Computed values

F6 Ge1 Ni1 [No. 163] / r2SCAN+U / total magnetic moment per atom 0.00 μ_B/atom
Zn2In2Ga15 [R-3m] / DFT (r2SCAN) / average Bader volume of Zn 17.9 Å³ / average Bader volume of In 24.0 Å³ / average Bader volume of Ga 19.3 Å³